First-principles data

- free-standing slab model of the (011) surface of polar orthorhombic Pmn2_1 HfO$_{2}$ containing 5 cation layers, indexed on a 3.4 × 5.1 × 3.8 Å cell, with 4 H2O taken up on each face per 43 Å² cell, faces named by its polarization as cut: one-shot HSE06 on r2SCAN+rVV10 orbitals and geometries (remark: not checked against measurements; the film left that phase as it relaxed, and what it became depends on the search; some molecules are loosely bound and turn easily; sensitive to the arrangement of H; the k-mesh can miss a band edge) ionization potential (IP) on the positive-polarization side 7.03 eV, ionization potential of the negatively polarized surface 6.13 eV, electron affinity (positive polarization face) 1.54 eV, electron affinity (negative polarization face) 0.64 eV, calculated energy gap (counting any surface states) 5.5 eV
- slab model of the orthorhombic Pbcn Hf$_{0.5}$Zr$_{0.5}$O$_{2}$ (100) surface (free-standing, 6 cation layers), orientation given in the axes of a 4.9 × 5.7 × 5.2 Å cell, Hf planes alternating with Zr planes, both faces clean: one-shot HSE06 on r2SCAN+rVV10 orbitals and geometries (remark: not checked against measurements; the k-mesh can miss a band edge) ionisation potential averaged over the two faces 8.35 eV, average electron affinity (EA) of the top and bottom surfaces 2.69 eV, calculated energy gap (counting any surface states) 5.7 eV